wurtzite GaN (P63mc), B on Ga's site next to Mn on Ga's site, charge +2, spin 1, about Cs symmetry, nucleus: Ga with 4 N at 1.92 to 2.00 Å, 3.16 Å from the atom with the most spin, mean of 2 alike; r2SCAN on HSE06 geometries; quadrupole coupling eQVzz/h of ⁶⁹Ga: 26.6 MHz; net spin on the atom (in its Voronoi cell): 0.011 electrons
β-Ga2O3 (C2/m), Be on Ga's site next to Ca on Ga's site, charge -1, spin 1/2, on the Ga site with 4 O at a mean 1.84 Å and the Ga site with 6 O at a mean 2.00 Å, about C1 symmetry, nucleus: Ga with 4 O at 1.84 to 1.87 Å, 2.92 Å from the atom with the most spin; PBEsol on HSE06 geometries; quadrupole coupling eQVzz/h of ⁶⁹Ga: 20.2 MHz; net spin on the atom (in its Voronoi cell): -0.002 electrons